DFT results

According to TPSS, MgCaK₂F₆ (Fm3̄m, No. 225) (remark: doubtful: it includes the strain energy of another functional's geometry) has a mixing energy relative to KMgF₃ and KCaF₃ in the Pm3̄m structure of -3.019 meV per atom.